Computed values

| formula | space group | functional | cell volume per atom [Å^3/atom] |
|---|---|---|---|
| La2CF | R3m | DFT-r2SCAN | 19.9 |